Compound	Space group	System	Functional	Remark	Result
Ti3Cu4	I4/mmm	(001) plane strained biaxially by +2.4%, remaining dimensions unchanged	DFT (r2SCAN)	-	theoretical band gap 0.0 eV
BiCrCl6	C2	spins parallel	DFT-LDA	-	magnetic moment 0.4 μB/atom
Bi12HfO20	I23	+3.6% biaxial strain in the (001) plane	DFT (r2SCAN)	-	directionally averaged hole effective mass (harmonic mean) 1.397 m₀; strain energy 15.52 meV per atom; average in-plane stress (tensile positive) 4.083 GPa
Mo3MnSe8	R-3m	lattice fixed to that of Cr3MnSe8	hybrid DFT (HSE06)	doubtful	maximum site-projected spin moment 3.882 μ_B
W2TaS2Se2Te2	P3m1	-	DFT (r2SCAN)	-	density of states within about 0.2 eV of the Fermi energy 0.500 states/eV per atom
PbZnTe2	R3m	biaxial ε_∥ = -1%, (0001) plane	HSE06+D3	-	unit-cell edge length a 4.306 Å; unit cell dimension c 25.98 Å; crystallographic density D_x 6.303 g/cc; mean distance to the closest neighbouring atom 2.759 Å; shortest center-to-vertex distance in the Zn coordination polyhedron 2.564 Å; largest Zn–ligand distance in the first coordination shell 2.942 Å
HfMn2Zn3	P4/mmm	lattice fixed to that of HfTi2Zn3	hybrid DFT (HSE06)	doubtful: the k-mesh, or the interpolation on it, may be too coarse	Hill-averaged shear modulus G_H 41.36 GPa; modulus of elasticity (Hill average) 108.1 GPa; elastic stiffness c11 113.2 GPa; elastic stiffness c12 98.40 GPa
Ga5H9	I4mm	0.5 GPa	TASK	-	theoretical band gap 3.3 eV
SrMg6As2	P4/mmm	3 GPa	DFT (r2SCAN)	-	average volume per atom 22 Å3/atom
C2H4Sb4	P2_1/c	biaxial ε_∥ = +2%, (010) plane	r2SCAN+D3(BJ)	-	largest C–ligand distance in the first coordination shell 2.312 Å; ε_⊥ (normal to the (010) plane) -1.430 %
KCuSe	P4/nmm	-	DFT (r2SCAN)	-	ΔH_f -0.7 eV atom⁻¹
RuRhNiCo	Cmm2	-	DFT (r2SCAN)	-	density of states within about 0.2 eV of the Fermi energy 1.200 states/eV per atom; mean Fermi speed 3.098 10⁵ m/s; DOS spin polarization near E_F -49.69 %; maximum site-projected spin moment 2.229 μ_B